* orthorhombic Cd2GaSbS2 in No. 36: r2SCAN+rVV10 volume 26.0 Å³ per atom
* orthorhombic Ti4N5 (titanium nitride) in No. 63: r²SCAN volume 9.8 Å³ per atom